9R perovskite BaSiO3, electron carriers / r2SCAN with spin–orbit coupling / (S²σ/τ)_max at T = 300 K 2.9 ×10¹⁰ W/(m K² s) / (S²σ/τ)_max at T = 600 K 8.2 ×10¹⁰ W/(m K² s) / (S²σ/τ)_max at T = 900 K 15 ×10¹⁰ W/(m K² s)